- wurtzite GaN (space group P63mc), Mn on Ga's site next to a vacancy of N, charge +2, spin 3/2, about Cs symmetry, nucleus: Ga with 4 N at 1.93 to 1.95 Å, 3.24 Å from the atom with the most spin, mean of 2 alike: r2SCAN on HSE06 geometries (remark: may be spin-contaminated) quadrupole coupling eQVzz/h of ⁶⁹Ga -6.42 MHz, net spin on the atom (in its Voronoi cell) 0.015 electrons
- monoclinic gallia, Zn-S pair (Zn(Ga)–S(O)), charge 0, spin 1/2, on the Ga site with 4 O at a mean 1.84 Å and the O site with 3 Ga at a mean 1.91 Å, about Cs symmetry, nucleus: Ga with 4 O at 1.83 to 1.88 Å, 3.21 Å from the atom with the most spin, mean of 2 alike: r2SCAN on HSE06 geometries (remark: this charge is never the stable one) quadrupole coupling eQVzz/h of ⁶⁹Ga 16.8 MHz, net spin on the atom (in its Voronoi cell) 0.000 electrons